First-principles data

Crystal & Space group & Case & Method & Remark & Result \\
\hline
SnGeSb$_{4}$Te$_{8}$ & P-1 & neutral antimony vacancy defect (site 1 of 2), 28-atom cell, chemical potentials of the pure elements & PBEsol & - & defect formation enthalpy ΔH$_{f}$ 0.60 eV \\
B$_{2}$NAs & P-4m2 & - & PBE & - & theoretical E$_{gap}$ (HOMO-LUMO) 0.000 eV \\
NbSSe & R3m & P substituting for S, 25% P & PBEsol & - & DOS near E$_{F}$ (about ±0.4 eV) 0.599 states/eV per atom \\
InSbSe$_{3}$ & - & freestanding sheet & PBEsol & doubtful & E$_{vac}$ − E$_{CBM}$ 4.64 eV \\
RuRhCoAl3 & Amm2 & (010) surface, 6.2 Å film & PBE & - & work function Φ 4.57 eV \\
rock-salt yttrium monoselenide(001) surface & Fm-3m & 17.1 Å thin film & r²SCAN & doubtful: it includes the strain energy of another functional's geometry & surface energy per unit area 0.48 J m-2 \\
4H-CdI2 & P63mc & - & PBE+D3(BJ) & - & CBM effective mass 0.44 m0 \\
VNbO$_{4}$ & I4$_{1}$md & - & HSE06 & - & theoretical bandgap 2.32 eV \\